First-principles data

Task: estimate the r2SCAN result for pyrochlore Dy$_2$Sn$_2$O$_7$.
Answer: smallest principal effective mass of holes 1.85 m_0, hole effective mass in the heaviest direction 1.85 m_0, hole density-of-states effective mass 4.45 m_0, splitting between the top two valence bands at the VBM 0.00 eV, closest approach in energy of the top valence band to the next lower band around the VBM 0.00 eV and abs(E$_v$↑ − E$_v$↓) 0.00 eV

Q: What does r²SCAN+rVV10 give for defect chalcopyrite ZnGa$_2$Te$_4$(101) surface (space group I-4, no. 82)?
A: The surface energy γ is 0.50 J m-2.